Crystal & Space group & Case & Functional & Remark & Result \\
\hline
ZrTiSn2Se8 & P2/m & - & PBE+D3(BJ) & - & density of states within about 0.4 eV of the Fermi level 0.312 states/eV per atom \\
tungsten vanadium sulfide (WVS4) & P-6m2, No. 187 & - & LDA & - & density of states within about 0.4 eV of the Fermi level 0.393 states/eV per atom; spin polarisation near the Fermi level -4.79 %; largest spin moment on one atom 0.261 μB \\
Nb$_{2}$CN & P$\bar{3}$m1 & neutral interstitial B (B$_{\mathrm{i}}$), 48-atom cell & SCAN & - & density of states within about 0.4 eV of the Fermi level 0.339 states/eV per atom \\
Ta$_{2}$WMoS$_{8}$ & Pmm2 & neutral interstitial O (O$_{\mathrm{i}}$), 24-atom cell & GGA-PBE & doubtful: the cell, or its vacuum, may be too small for this result & density of states within about 0.4 eV of the Fermi level 0.220 states/eV per atom \\
HfZr2TiN2 & Amm2 & - & PW91 & - & density of states within about 0.4 eV of the Fermi level 0.528 states/eV per atom \\
InAlPBi & Pmm2 & - & GGA-PBEsol & - & density of states within about 0.4 eV of the Fermi level 0.093 states/eV per atom \\
InSn & I$\bar{4}$m2 & - & GGA-PBEsol & - & density of states within about 0.4 eV of the Fermi level 0.528 states/eV per atom \\
Co$_{4}$C & Pm$\bar{3}$m & - & optB88-vdW & - & density of states within about 0.4 eV of the Fermi level 1.417 states/eV per atom; spin polarisation near the Fermi level -54.39 %; largest spin moment on one atom 1.943 μB \\
ZrSnS$_{2}$Se$_{2}$ & Pm & neutral S monovacancy (VS) (next to 1 Sn and 2 Zr), 24-atom cell & r2SCAN+rVV10 & doubtful & density of states within about 0.4 eV of the Fermi level 0.177 states/eV per atom \\
Sn$_{3}$Si$_{5}$ & Cm & - & r²SCAN & - & density of states within about 0.4 eV of the Fermi level 0.148 states/eV per atom \\
NiMg & Pm$\bar{3}$m & - & r2SCAN+rVV10 & - & density of states within about 0.4 eV of the Fermi level 0.450 states/eV per atom \\
HfZrTiN$_{3}$ & P3m1 & O at the N position (ON) (next to 3 Hf and 3 Ti), 1 in 12 & GGA-PBEsol & - & density of states within about 0.4 eV of the Fermi level 0.359 states/eV per atom \\